Calculated properties

compound & symmetry & functional & remark & net spin moment [μB per atom] \\
\hline
Sr8Y3Cu8MnNb4O32 & P1 & r²SCAN+U & the magnetic order is undecided & 0.07 \\
ScInTe₃ & R3m, rhombohedral & r²SCAN+rVV10 & - & 0.00 \\
K2Cr2O7 & C2/c & r²SCAN & - & 0.00 \\
Ca₇Sc₁₆RhSe₃₂ & P-1, triclinic & HSEsol & the magnetic order is undecided & 0.02 \\
CsAsTe2 & C2/c & r²SCAN+rVV10 & - & 0.00 \\
Nb2AlC MAX phase & P63/mmc & r²SCAN & - & 0.00 \\
Ba₇PbW₁₆O₄₈ & C2/m, monoclinic & GGA-PBEsol & - & 0.00 \\
TaMo₅ & C2/m, monoclinic & GGA-PBEsol & - & 0.00 \\